MACE-MPA-0+D3(BJ) (machine-learned potential) run on ordered Ta0.5Nb0.5P (010) [Pc], 9.4 Å film finished: surface energy σ = 2.82 J/m^2
DFT (PBEsol) run on Ta2NbN3 [Imm2] finished: ΔEf = -1.37 eV atom⁻¹